Calculated properties

OH-functionalized amorphous SiO₂ (4.1 groups/nm²), reaction (O)2Zr(NMe2)2* + H2O → (O)2Zr(NMe2)(OH)* + HNMe2 (co-reactant's ligand exchange; following O-H* + Zr(NMe2)4 → O-Zr(NMe2)3* + HNMe2 and then O-H* + O-Zr(NMe2)3* → (O)2Zr(NMe2)2* + HNMe2; the grafted Zr is bonded to two O and one OH of the surface), simulation box cross-sectional area: 1.45 nm2 by r²SCAN+rVV10 (remark: not checked against measurements; one patch of a glass that a learned potential made) -> ΔE from infinitely separated reactants to infinitely separated products -0.51 eV, reaction energy ΔE at the best site sampled, with reactants and products at infinite separation -0.61 eV, energy of reaction with all products still adsorbed, relative to the isolated reactants -1.66 eV, desorption energy of the gas-phase product 1.15 eV
surface reaction SiH₂Br₂_ads → SiH₂Br_ads + Br_ads on C54-type TiSi₂(131) terminated by both Si and Ti atoms (axis convention a < b < c) by rev-vdW-DF2 (remark: this method missed its lab check; it probably has a faster way to split) -> E_a,app (from the gas-phase reactant) -1.91 eV
β-Si₃N₄(0001) with NH₂ and NH coverages of 6.0 and 6.0 nm⁻², band of the Si-N stretch of NH2 bonded to Si (mixed with the motion of the slab's own bonds; 5 modes per cell) at the reacting site before the step N-H* + Hf(NMe2)4 → N-Hf(NMe2)3* + HNMe2, computational cell 1.5 nm² in area by PBEsol (remark: such values missed their lab check in r2SCAN+rVV10) -> intensity-weighted average harmonic wavenumber 824 cm⁻¹
InMe3 adsorbed on bare tetragonal W2N(001), of the β-Mo2N type, coverage 0.68 per nm², reacted: split into InCH3 (on W) and 2 × CH3 (on W), 2 In-C bonds opened by r²SCAN+rVV10 (remark: this method missed its lab check; the surface is metastable, as it has a lower form) -> reactive adsorption energy from the gas (negative if exothermic) -4.02 eV
monoclinic zirconia, La_Zr-Ga_Zr complex, charge -1, spin 1/2, about C1 symmetry, nucleus: O with 1 Ga at 1.93 Å, 1 O at 2.12 Å, 1 Zr at 2.13 Å and 1 La at 2.48 Å, 2.12 Å from the atom with the most spin by HSE06 (remark: this charge is never the stable one) -> ¹⁷O hyperfine coupling (A_xx + A_yy + A_zz)/3 -68.1 MHz, anisotropic ¹⁷O hyperfine coupling constant b (A∥ = a + 2b) -76.0 MHz, net spin within the atom's Voronoi cell 0.469 electrons, s contribution to the site's PAW-sphere spin magnetisation 0.011 electrons, l = 1 component of the spin population in the atom's PAW sphere 0.402 electrons
single zinc atom on the (0001) face of zirconium by transition-state theory on RPBE with PBEsol's prefactor (remark: the same calculation in r2SCAN+rVV10 missed its lab check on barriers; the program warned about an electronic state; the slab's magnetism may be an artefact; only a scale, as the barrier is under 3 kT) -> single-path hopping rate in the most favorable direction at 250 °C 1.4e+11 s⁻¹, single-path hopping rate in the most favorable direction at 400 °C 2.6e+11 s⁻¹
4H-SiC (P63mc), N on C's site next to interstitial N, 4H polytype, charge +1, Cs symmetry, local vibrational mode: the 4th highest of 5, in a phonon gap by r2SCAN -> mode KE fraction on one Si (1.72 Å from defect N) 0.14, mode KE fraction on one Si (1.67 Å from defect N) 0.14, E_kin(atom)/E_kin(mode) for the defect N nearest to C 0.14, mode KE fraction on one C (1.39 Å from defect N) 0.10, E_kin(atom)/E_kin(mode) for the defect N nearest to Si 0.05, normalised kinetic energy distribution (KED) weight of the Si atom contributing more to the mode out of 2 nearby 0.05
clean In₀.₅Ga₀.₅As(110), etch step *Ga + *AsH2 + HF(g) → *Ga-F + AsH3(g) (HF turning AsH2 into AsH3, with its F going to Ga; once the site has reacted with 2 HF), simulation box with 1.46 nm² in-plane area by RPBE//r²SCAN+rVV10 (remark: not checked against measurements; a higher saddle may lie on the way; the alloy is an ordered stand-in; the saddle covers only a later part of the step) -> barrier height ΔE‡ above the adsorbed pre-reaction complex 0.63 eV, energy of the transition state with respect to the infinitely separated reactants 0.30 eV
hafnium silicate (HfSiO₄) (I4₁/amd, No. 141), Si_Hf-Si_Hf complex, charge +1, spin 1/2, about C1 symmetry, nucleus: Si with 4 O at 1.60 to 1.71 Å, part of the defect, 7.07 Å from the atom with the most spin by DD-PBE0 on HSE06 geometries -> net spin within the atom's Voronoi cell 0.000 electrons
the aqueous conversion of [Cu(C2H2N3)(C2H3N3)(H2O)3]⁺ (square pyramidal, doublet, ligand bound by 2 ring N, protonated at ring N) to [Cu(C2H3N3)2(OH)(H2O)]⁺ (square planar, doublet, ligand bound by 2 ring N, protonated at ring N ×2), balanced by liquid water; ligand, in any protonation state: 1,2,4-triazole by ωB97M-V/SMD//B3LYP-D4 with no outer waters (remark: not checked against measurements) -> Gibbs energy change under standard-state conditions at 25 °C 21.1 kJ/mol
an extra Be atom in amorphous Ru72B28, relaxed from the largest voids, mean over sites by r2SCAN (remark: this method missed its lab check; a learned potential made the glass; single hops understate the barrier to diffusion) -> E_m of the easiest single hop 1.25 eV
platinum cobaltate delafossite, single-crystalline, specularity parameter p = 0, average over crystal orientations by r²SCAN + spin-orbit coupling + a Boltzmann size-effect model (remark: not checked against measurements; its bulk resistivity comes from a calculation that missed its lab check) -> line resistivity at 295 K (5 nm CD, aspect ratio 1) 45800 μΩ·cm, line resistivity at 295 K (10 nm CD, aspect ratio 1) 23600 μΩ·cm, line resistivity at 295 K (20 nm CD, aspect ratio 1) 12500 μΩ·cm, line resistivity at 295 K (50 nm CD, aspect ratio 1) 5860 μΩ·cm